ZnTe, H–Cl complex (Hᵢ–Cl_Te), charge 0, C2v symmetry, local vibrational mode: the highest of 4, an asymmetric Zn-H-Zn stretch by RPBE at r²SCAN's lattice (remark: rough, as the stretch pulls hard on its neighbours) => harmonic wavenumber (64-site cell, one k-point) 1496 cm-1
MFM capacitor at V = 0 (film: Pca21 HfO₂ (001), both electrodes: W (110)), 8 cation planes thick, bcc W strained to fit the film, abrupt single-domain model, polarization counted from cubic fluorite, with 1/2 O removed and 1/2 N added for each outermost cation at its top interface, at the top electrode by PBEsol with a finer k-mesh on r²SCAN+rVV10 geometries (remark: the same calculation in r2SCAN+rVV10 missed its lab check; includes any change in the interface's bonding) => change in the electron barrier on polarization switching (pointing away from the electrode minus toward it) 0.34 eV
HF/α-Al₂O₃(1-102) adsorption system (0.8 molecules nm⁻², initially clean surface), 1.22 nm² cell by r²SCAN+rVV10 => mean Bader charge before the modification (surface O bonded to 1 H of the added atoms) -1.70 e, mean Bader charge after the modification (surface O bonded to 1 H of the added atoms) -1.54 e, mean length of the intact back bonds to Al before the modification (surface O bonded to 1 H of the added atoms) 1.845 Å, mean length of the intact back bonds to Al after the modification (surface O bonded to 1 H of the added atoms) 2.014 Å
gaseous Ir(CO)(PMe3), name: carbonyl(trimethylphosphine)iridium by CCSD(T)//ωB97X-D3(BJ) (remark: not checked against measurements; includes a large, rough spin-orbit shift) => adiabatic ionization energy 6.71 eV, vertical electron affinity 0.66 eV, adiabatic electron affinity 1.07 eV
bare Ru(0001) surface, band of the antisymmetric C-H stretch of CH3 bonded to O (2 modes per cell) at the reacting site before the step OMe* → O* + CH3* (earlier: OMe is adsorbed alone), 1.0 nm² cell by DFT-PBEsol (remark: such values missed their lab check in r2SCAN+rVV10) => harmonic wavenumber (intensity-weighted mean) 3028 cm-1
reaction Cu(hfac)(cod)* → Cu(CF3C(O)CC(CF3)O)(cod)* + H* on Al-terminated θ-CuAl2(001) precovered with 21.9 Cu per nm², 1.83 nm² cell, cod: 1,5-cyclooctadiene, hfac: hexafluoroacetylacetonate by optB88-vdW//rev-vdW-DF2 (remark: the same calculation in rev-vdW-DF2 missed its lab check on clean surfaces' barriers; the barrier may be far too high, as the path may not begin at the reactant's lowest pose; counts from the reactant's rearranged layer; the top may be too high, as its layer is in a higher form than the reactant's; the layer is metastable) => energy of the transition state relative to the gas-phase reactant -0.77 eV
(2×1)-reconstructed Si(100) surface with each dimer atom capped by a single H, band of the Mo-Cl stretch of Cl bonded to Mo (one mode per cell) at the reacting site after the step Si-H* + MoOCl4 → Si-MoOCl3* + HCl, 1.2 nm² cell by r²SCAN+rVV10 (remark: the product may have lower forms) => harmonic wavenumber 395 cm-1, harmonic wavenumber with D in place of H 394 cm-1
β-Ga₂O₃ in C2/m, Li–Be complex (Li_Ga–Be_Ga), charge 0, spin 1/2, on the Ga site with 4 O at a mean 1.84 Å and the Ga site with 4 O at a mean 1.84 Å, about C1 symmetry by r²SCAN on HSE06 geometries => net spin on all the Be atoms 0.00 electrons, net spin on all the Ga atoms -0.02 electrons, net spin on all the Li atoms 0.00 electrons, net spin on all the O atoms 1.03 electrons
bare (110) face of RuAl, surface Ru atom (bonded to 6 Al and 4 Ru, and to Ru of the adsorbate; 0.1 Å above the adsorbate-free surface's top heavy atom) beside intact adsorbed RuCp2, coverage 1.00 per nm² by r²SCAN+rVV10 (remark: partly dissociated, with a bond stretched by over 18%; at best metastable, as a reacted form is lower) => shortest bond length Ru-Al 2.50 Å, longest bond length Ru-Al 2.60 Å, shortest bond length Ru-Ru 3.03 Å, longest bond length Ru-Ru 3.08 Å, bond length Ru-Ru (to the adsorbate) 3.23 Å
H_i in an Ru(0001)/a-Al₂O₃/Ru(0001) stack, 3.4 Å from the electrode's outer plane at interface 1, in the amorphous Al2O3, 10.5×10¹³ per cm² by DFT-r2SCAN (remark: one site in one model) => number of Bader electrons that the electrode gains from the defect 0.50, Bader charge of the H atom 0.59 e, length of the H atom's shortest bond, to O 0.970 Å
non-crystalline In–Ga–Zn oxide with [In]:[Ga]:[Zn] = 5:1:3, In atom (bonded to 6 O at 2.11 to 2.49 Å), defect-free, quenched sample 5 by HSE06 on r²SCAN geometries (remark: such values missed their lab check, which had only other elements; a learned potential made the glass) => quadrupole coupling C_Q of ¹¹⁵In 341 MHz
gas-phase ion-pair formation e⁻ + VHEt3 → VHEt2⁺ (rearranged) + C2H5⁻ + e⁻ by PBE0-D3(BJ)//ωB97X-D3(BJ) (remark: not checked against measurements; a ground state's spin is unsure) => thermochemical threshold energy at 0 K 8.74 eV